Simulation summary

Calculations on Mg2PtSi2 [C2/m] with DFT (r2SCAN) yield an ε_2 at 0.5 eV excluding the intraband (Drude) term of 54, an ε_2 at 0.75 eV excluding the intraband (Drude) term of 28, an ε_2 at 1 eV excluding the intraband (Drude) term of 20, an ε_2 at 1.25 eV excluding the intraband (Drude) term of 15, an ε_2 at 1.5 eV excluding the intraband (Drude) term of 15 and an ε_2 at 2 eV excluding the intraband (Drude) term of 16.